Simulation summary

Within GGA-PBEsol, Ga2SbAs [P-4m2] (3 + 3 superlattice) (remark: doubtful) is found to have an elastic Debye temperature of 267.6 K.